Simulation summary

According to r2SCAN, Fe5CoAl6 (P2/m, monoclinic) has a current spin polarisation (positive for majority spin) of 0.00 %, a lowest Drude plasma frequency in any crystal direction of 1.93 eV, a maximum plasma frequency over all directions of 2.64 eV, an electron mean free path–resistivity product λρ_0 of 23.6 10⁻¹⁶ Ω m², a best-axis resistivity scaling figure of merit ρ_0 × λ of 18.0 10⁻¹⁶ Ω m² and a ρ_0λ along the worst transport axis of 29.0 10⁻¹⁶ Ω m².
According to r2SCAN, CoGaAl (Pmmm, orthorhombic) has a current spin polarisation (positive for majority spin) of 5 %, a lowest Drude plasma frequency in any crystal direction of 4.81 eV, a maximum plasma frequency over all directions of 6.40 eV, an electron mean free path–resistivity product λρ_0 of 10.3 10⁻¹⁶ Ω m², a best-axis resistivity scaling figure of merit ρ_0 × λ of 8.6 10⁻¹⁶ Ω m² and a ρ_0λ along the worst transport axis of 16.2 10⁻¹⁶ Ω m².
According to r2SCAN, Rh5Ga2Al (Pbam, orthorhombic) has a current spin polarisation (positive for majority spin) of 0.00 %, a lowest Drude plasma frequency in any crystal direction of 2.08 eV, a maximum plasma frequency over all directions of 3.31 eV, an electron mean free path–resistivity product λρ_0 of 18.2 10⁻¹⁶ Ω m², a best-axis resistivity scaling figure of merit ρ_0 × λ of 13.5 10⁻¹⁶ Ω m² and a ρ_0λ along the worst transport axis of 28.8 10⁻¹⁶ Ω m².
At the r2SCAN level, BaZn2Al5 (Immm) shows a current spin polarisation (positive for majority spin) of 0.00 %, a lowest Drude plasma frequency in any crystal direction of 3.22 eV, a maximum plasma frequency over all directions of 5.87 eV, an electron mean free path–resistivity product λρ_0 of 21.0 10⁻¹⁶ Ω m², a best-axis resistivity scaling figure of merit ρ_0 × λ of 13.0 10⁻¹⁶ Ω m² and a ρ_0λ along the worst transport axis of 37.9 10⁻¹⁶ Ω m².
According to r2SCAN, Mg6Ni16Si7 (Fm-3m, cubic) has a current spin polarisation (positive for majority spin) of 0.00 %, a lowest Drude plasma frequency in any crystal direction of 2.37 eV, a maximum plasma frequency over all directions of 2.37 eV, an electron mean free path–resistivity product λρ_0 of 20.9 10⁻¹⁶ Ω m², a best-axis resistivity scaling figure of merit ρ_0 × λ of 20.9 10⁻¹⁶ Ω m² and a ρ_0λ along the worst transport axis of 20.9 10⁻¹⁶ Ω m².
At the r2SCAN level, BaCu9Ge4 (I4/mcm, tetragonal) shows a current spin polarisation (positive for majority spin) of 0.00 %, a lowest Drude plasma frequency in any crystal direction of 2.99 eV, a maximum plasma frequency over all directions of 3.40 eV, an electron mean free path–resistivity product λρ_0 of 28.0 10⁻¹⁶ Ω m², a best-axis resistivity scaling figure of merit ρ_0 × λ of 25.2 10⁻¹⁶ Ω m² and a ρ_0λ along the worst transport axis of 36.3 10⁻¹⁶ Ω m².
According to r2SCAN, Co2Ni6Cu3 (R-3m, rhombohedral) has a current spin polarisation (positive for majority spin) of 36 %, a lowest Drude plasma frequency in any crystal direction of 5.05 eV, a maximum plasma frequency over all directions of 7.01 eV, an electron mean free path–resistivity product λρ_0 of 6.5 10⁻¹⁶ Ω m², a best-axis resistivity scaling figure of merit ρ_0 × λ of 5.2 10⁻¹⁶ Ω m² and a ρ_0λ along the worst transport axis of 14.0 10⁻¹⁶ Ω m².
According to r2SCAN, HfTi2C3 (Immm, orthorhombic) has a current spin polarisation (positive for majority spin) of 0.00 %.
At the r2SCAN level, Mn3FeAl4 (P4/mmm) shows a current spin polarisation (positive for majority spin) of -26 %, a lowest Drude plasma frequency in any crystal direction of 3.11 eV, a maximum plasma frequency over all directions of 4.39 eV, an electron mean free path–resistivity product λρ_0 of 16.3 10⁻¹⁶ Ω m², a best-axis resistivity scaling figure of merit ρ_0 × λ of 12.8 10⁻¹⁶ Ω m² and a ρ_0λ along the worst transport axis of 18.8 10⁻¹⁶ Ω m².
According to r2SCAN, Hf3Co8Cu (R3m, rhombohedral) has a current spin polarisation (positive for majority spin) of 55 %, a lowest Drude plasma frequency in any crystal direction of 2.82 eV, a maximum plasma frequency over all directions of 2.82 eV, an electron mean free path–resistivity product λρ_0 of 16.3 10⁻¹⁶ Ω m², a best-axis resistivity scaling figure of merit ρ_0 × λ of 16.3 10⁻¹⁶ Ω m² and a ρ_0λ along the worst transport axis of 16.4 10⁻¹⁶ Ω m².
According to r2SCAN, TiAl3 (I4/mmm, tetragonal) has a current spin polarisation (positive for majority spin) of 0.00 %, a lowest Drude plasma frequency in any crystal direction of 2.26 eV, a maximum plasma frequency over all directions of 3.77 eV, an electron mean free path–resistivity product λρ_0 of 21.4 10⁻¹⁶ Ω m², a best-axis resistivity scaling figure of merit ρ_0 × λ of 17.0 10⁻¹⁶ Ω m² and a ρ_0λ along the worst transport axis of 44.2 10⁻¹⁶ Ω m².
At the r2SCAN level, Mn3GaAl2 (Cmmm, orthorhombic) shows a current spin polarisation (positive for majority spin) of 0.00 %, a lowest Drude plasma frequency in any crystal direction of 2.86 eV, a maximum plasma frequency over all directions of 5.06 eV, an electron mean free path–resistivity product λρ_0 of 17.1 10⁻¹⁶ Ω m², a best-axis resistivity scaling figure of merit ρ_0 × λ of 10.3 10⁻¹⁶ Ω m² and a ρ_0λ along the worst transport axis of 27.6 10⁻¹⁶ Ω m².
At the r2SCAN level, YCuAl (P-62m, hexagonal) shows a current spin polarisation (positive for majority spin) of 0.00 %, a lowest Drude plasma frequency in any crystal direction of 3.51 eV, a maximum plasma frequency over all directions of 4.39 eV, an electron mean free path–resistivity product λρ_0 of 14.9 10⁻¹⁶ Ω m², a best-axis resistivity scaling figure of merit ρ_0 × λ of 11.7 10⁻¹⁶ Ω m² and a ρ_0λ along the worst transport axis of 17.3 10⁻¹⁶ Ω m².
According to r2SCAN, NdNiAl4 (Cmcm) has a current spin polarisation (positive for majority spin) of 0.00 %, a lowest Drude plasma frequency in any crystal direction of 3.17 eV, a maximum plasma frequency over all directions of 4.92 eV, an electron mean free path–resistivity product λρ_0 of 18.1 10⁻¹⁶ Ω m², a best-axis resistivity scaling figure of merit ρ_0 × λ of 13.0 10⁻¹⁶ Ω m² and a ρ_0λ along the worst transport axis of 30.0 10⁻¹⁶ Ω m².
At the r2SCAN level, Zr5Co4Ni (P4/mmm, tetragonal) shows a current spin polarisation (positive for majority spin) of 0.00 %, a lowest Drude plasma frequency in any crystal direction of 2.22 eV, a maximum plasma frequency over all directions of 4.56 eV, an electron mean free path–resistivity product λρ_0 of 13.0 10⁻¹⁶ Ω m², a best-axis resistivity scaling figure of merit ρ_0 × λ of 9.7 10⁻¹⁶ Ω m² and a ρ_0λ along the worst transport axis of 42.5 10⁻¹⁶ Ω m².
At the r2SCAN level, Ni3RhSi4 (Pm, monoclinic) shows a current spin polarisation (positive for majority spin) of 0.00 %, a lowest Drude plasma frequency in any crystal direction of 2.97 eV, a maximum plasma frequency over all directions of 4.76 eV, an electron mean free path–resistivity product λρ_0 of 16.9 10⁻¹⁶ Ω m², a best-axis resistivity scaling figure of merit ρ_0 × λ of 13.0 10⁻¹⁶ Ω m² and a ρ_0λ along the worst transport axis of 32.6 10⁻¹⁶ Ω m².
At the r2SCAN level, Co2ZnSi (P4/mmm, tetragonal) shows a current spin polarisation (positive for majority spin) of 0.00 %, a lowest Drude plasma frequency in any crystal direction of 4.11 eV, a maximum plasma frequency over all directions of 4.33 eV, an electron mean free path–resistivity product λρ_0 of 17.5 10⁻¹⁶ Ω m², a best-axis resistivity scaling figure of merit ρ_0 × λ of 15.0 10⁻¹⁶ Ω m² and a ρ_0λ along the worst transport axis of 19.1 10⁻¹⁶ Ω m².
At the r2SCAN level, Co6Al19 (C2/m, monoclinic) shows a current spin polarisation (positive for majority spin) of 0.00 %, a lowest Drude plasma frequency in any crystal direction of 1.95 eV, a maximum plasma frequency over all directions of 3.28 eV, an electron mean free path–resistivity product λρ_0 of 29.5 10⁻¹⁶ Ω m², a best-axis resistivity scaling figure of merit ρ_0 × λ of 19.1 10⁻¹⁶ Ω m² and a ρ_0λ along the worst transport axis of 45.2 10⁻¹⁶ Ω m².
According to r2SCAN, ScCu3Al2 (P63/mmc, hexagonal) has a current spin polarisation (positive for majority spin) of 0.00 %, a lowest Drude plasma frequency in any crystal direction of 2.75 eV, a maximum plasma frequency over all directions of 5.46 eV, an electron mean free path–resistivity product λρ_0 of 15.4 10⁻¹⁶ Ω m², a best-axis resistivity scaling figure of merit ρ_0 × λ of 11.4 10⁻¹⁶ Ω m² and a ρ_0λ along the worst transport axis of 50.6 10⁻¹⁶ Ω m².
According to r2SCAN, Fe3Co4 (I4/mmm, tetragonal) has a current spin polarisation (positive for majority spin) of 80 %, a lowest Drude plasma frequency in any crystal direction of 6.68 eV, a maximum plasma frequency over all directions of 6.86 eV, an electron mean free path–resistivity product λρ_0 of 9.8 10⁻¹⁶ Ω m², a best-axis resistivity scaling figure of merit ρ_0 × λ of 8.8 10⁻¹⁶ Ω m² and a ρ_0λ along the worst transport axis of 12.6 10⁻¹⁶ Ω m².
According to r2SCAN, FeAl6 (Cmcm) has a current spin polarisation (positive for majority spin) of 0.00 %, a lowest Drude plasma frequency in any crystal direction of 1.81 eV, a maximum plasma frequency over all directions of 4.02 eV, an electron mean free path–resistivity product λρ_0 of 22.8 10⁻¹⁶ Ω m², a best-axis resistivity scaling figure of merit ρ_0 × λ of 16.4 10⁻¹⁶ Ω m² and a ρ_0λ along the worst transport axis of 59.1 10⁻¹⁶ Ω m².
At the r2SCAN level, FeRh5Al4 (P4/mmm, tetragonal) shows a current spin polarisation (positive for majority spin) of 42 %, a lowest Drude plasma frequency in any crystal direction of 3.42 eV, a maximum plasma frequency over all directions of 4.22 eV, an electron mean free path–resistivity product λρ_0 of 21.1 10⁻¹⁶ Ω m², a best-axis resistivity scaling figure of merit ρ_0 × λ of 17.8 10⁻¹⁶ Ω m² and a ρ_0λ along the worst transport axis of 33.4 10⁻¹⁶ Ω m².
According to r2SCAN, GdCu3Al2 (Cmmm, orthorhombic) has a current spin polarisation (positive for majority spin) of 0.00 %, a lowest Drude plasma frequency in any crystal direction of 4.77 eV, a maximum plasma frequency over all directions of 5.15 eV, an electron mean free path–resistivity product λρ_0 of 12.9 10⁻¹⁶ Ω m², a best-axis resistivity scaling figure of merit ρ_0 × λ of 12.2 10⁻¹⁶ Ω m² and a ρ_0λ along the worst transport axis of 13.7 10⁻¹⁶ Ω m².
According to r2SCAN, FeCo2 (I4/mmm, tetragonal) has a current spin polarisation (positive for majority spin) of 64 %, a lowest Drude plasma frequency in any crystal direction of 6.97 eV, a maximum plasma frequency over all directions of 7.25 eV, an electron mean free path–resistivity product λρ_0 of 7.5 10⁻¹⁶ Ω m², a best-axis resistivity scaling figure of merit ρ_0 × λ of 6.9 10⁻¹⁶ Ω m² and a ρ_0λ along the worst transport axis of 9.1 10⁻¹⁶ Ω m².